## BaLi2AsP (Fmm2)
LDA (VWN) results
remark: doubtful: it includes the strain energy of another functional's geometry
Li2BaAs2–Li2BaP2 mixing energy (I4/mmm endmembers as reference): 8.120 meV atom⁻¹